Compound  Symmetry  System  Functional  Result
hafnium tungsten nitride (HfWN₂)  P-6, no. 174  -  PBE  cell parameter a 5.253 Å; c-axis lattice parameter 5.856 Å; volumetric mass density 13.89 g/cm3; average nearest-neighbor distance 2.101 Å; mean W–neighbor distance (3 nearest neighbors) 2.097 Å
ordered CoGe₀.₂₅Si₀.₇₅  R3, no. 146  cobalt-site zinc (next to 6 Co, 1 Ge and 6 Si), 1 in 16  r2SCAN  cell parameter a 6.284 Å; c-axis lattice parameter 7.781 Å; avg. dopant–NN distance (13 neighbors) 2.594 Å; lattice volume change on a per-atom basis 1.837 %
Fe  I4/mmm  Mn substituting for Fe, 1 in 32  PBE  cell parameter a 2.425 Å; c-axis lattice parameter 3.663 Å; avg. dopant–NN distance (12 neighbors) 2.486 Å; lattice volume change on a per-atom basis -0.066 %
Ti₂NbCN₂  Imm2, no. 44  -  r2SCAN  cell parameter a 3.063 Å; b 4.309 Å; c-axis lattice parameter 9.240 Å